| Formula | Symmetry | Case | Functional | Remark | Result |
|---|---|---|---|---|---|
| MoNb2TaC2 | P3m1, #156 | - | r2SCAN | - | electronic DOS in a window of about ±0.4 eV centered on the Fermi energy 0.357 states/eV per atom |
| NiRhTi2Sb2 | R3m, #160 | - | r2SCAN | - | electronic DOS in a window of about ±0.4 eV centered on the Fermi energy 0.854 states/eV per atom |
| GaAlAgPd6 | Fmm2, #42 | - | LDA (VWN) | - | electronic DOS in a window of about ±0.4 eV centered on the Fermi energy 0.382 states/eV per atom |
| β-AuTi3 | Pm-3n, #223 | silicon at the gold position, substituted fraction x = 1/8 | PBEsol+SOC | - | electronic DOS in a window of about ±0.4 eV centered on the Fermi energy 1.040 states/eV per atom |
| WMo2Cr | P4mm | Re substituting for W, 1 in 8 | r2SCAN | - | electronic DOS in a window of about ±0.4 eV centered on the Fermi energy 0.615 states/eV per atom |
| Sr2Zn3Ga4Si | P-4m2 | neutral Ga vacancy (site 1 of 3), 30-atom cell | HSE06 | - | electronic DOS in a window of about ±0.4 eV centered on the Fermi energy 0.276 states/eV per atom |
| In3Al2P5 | C2/m | Cd substituting for Al, 1 in 6 | r²SCAN+rVV10 | - | electronic DOS in a window of about ±0.4 eV centered on the Fermi energy 0.414 states/eV per atom |
| In5Ti2Zr | I4/mmm, #139 | neutral zirconium on the indium site (next to 6 In, 4 Ti and 2 Zr), supercell size: 32 atoms | r²SCAN+SOC | - | electronic DOS in a window of about ±0.4 eV centered on the Fermi energy 0.604 states/eV per atom |
| Cu2Pt7 | P-31m, #162 | - | HSE06 | - | electronic DOS in a window of about ±0.4 eV centered on the Fermi energy 0.661 states/eV per atom |
| Bi8PdZnRh2 | I4/mmm, #139 | - | optB88-vdW | doubtful | electronic DOS in a window of about ±0.4 eV centered on the Fermi energy 0.425 states/eV per atom; mixing energy relative to RhPdBi4 and RhZnBi4 in the P4/mmm structure -12.65 meV per atom |
| Ba2Zn4In3Sn | C222 | Cu substituting for Zn (site 2 of 3), 1 in 12 | PBEsol | - | electronic DOS in a window of about ±0.4 eV centered on the Fermi energy 0.443 states/eV per atom |
| L12 TiIr3 | Pm-3m | - | TM | - | electronic DOS in a window of about ±0.4 eV centered on the Fermi energy 0.720 states/eV per atom |